{"compound": "gaseous Sb(NEtMe)2(OH)⁻", "system": "doublet, anion of: bis(ethylmethylamido)(hydroxo)antimony", "method": "ωB97X-D3(BJ)", "remark": "the ion is at best metastable", "highest Hirshfeld spin population on one ethylmethylamido ligand": 0.14, "Hirshfeld spin population on the hydroxo ligand": 0.10}